Simulation summary

Calculations on lithium substituting for aluminum paired with a hydrogen interstitial in wurtzite AlN (charge 0, spin 1/2, about Cs symmetry, nucleus: Al with 4 N at 1.87 to 1.89 Å, 1.89 Å from the atom with the most spin, mean of 2 alike) with PBEsol on HSE06 geometries yield a ²⁷Al quadrupolar coupling constant of 2.99 MHz and a spin-up minus spin-down electron count in the atom's Voronoi cell of 0.000 electrons. With r2SCAN on HSE06 geometries, we obtain for interstitial Ta in alpha-Al2O3 [R-3c] (charge -1, spin 1, about C1 symmetry, nucleus: Al with 3 O at 1.78 to 1.90 Å, 2.61 Å from the atom with the most spin) (remark: this charge is never the stable one; the ground state is unsure) a ²⁷Al quadrupolar coupling constant of -12.2 MHz and a spin-up minus spin-down electron count in the atom's Voronoi cell of 0.097 electrons. Calculations on aluminum substituting for hafnium paired with an oxygen monovacancy in HfO2 [No. 29] (charge 0, spin 1/2, on the O site with 4 Hf at a mean 2.18 Å, about C1 symmetry, nucleus: Al with 6 O at 1.91 to 2.12 Å, part of the defect, 3.77 Å from the atom with the most spin) with DD-PBE0 on HSE06 geometries (remark: the electron may be partly the host's own) yield a ²⁷Al quadrupolar coupling constant of -3.48 MHz and a spin-up minus spin-down electron count in the atom's Voronoi cell of 0.003 electrons.